Formula; Case; Functional; Remark; Result
clean (001)-oriented monoclinic HfO2 surface; F atom (bonded to B) of intact adsorbed BF3, θ = 0.95 nm⁻²; HSE06 ΔSCF on r²SCAN+rVV10 geometries; "not checked against measurements; the surface is metastable, as it has a lower form; partly dissociated, with a bond stretched by over 18%; at best metastable, as a reacted form is lower; a bond of the surface opens"; F 1s core-electron binding energy shift (ΔCEBE) relative to F bound to B in an isolated BF3 molecule -2.80 eV
bare NiSi(010), in the setting Pnma, whose b is the shortest axis; "F atom (in C4F5; bonded to C; F-C 1.42 Å; one of 4 alike) of reacted hexafluorobutadiene (split into C4F5 (on Ni and Si) and F (on Si)), coverage 0.89 per nm²"; r²SCAN ΔSCF on r²SCAN+rVV10 geometries; "not checked against measurements; the thin slab distorts; the surface is metastable, as it has a lower form; other products may be lower"; "EB(F 1s) plus adsorbate-free surface work function, minus EB of F bonded to C in gaseous C4F6 (F–C 1.31 Å) -4.32 eV; initial-state part of the F 1s shift (relative to F bonded to C in gaseous C4F6, F-C 1.31 Å, after adding the adsorbate-free surface's work function) -1.40 eV; final-state (screening) part of the F 1s shift (relative to F bonded to C in gaseous C4F6, F-C 1.31 Å, after adding the adsorbate-free surface's work function) -2.92 eV"